First-principles data

## Pd8AlSb2 (Immm)
r2SCAN results
⟨q_Bader⟩(Pd): -0.38 e
⟨q_Bader⟩(Al): 1.79 e
⟨q_Bader⟩(Sb): 0.62 e

## tetragonal LiSr6Tl (I4/mmm)
r2SCAN results
shortest Li–Sr distance: 3.55 Å
shortest Sr–Tl distance: 3.55 Å
distance between nearest strontium atoms: 4.05 Å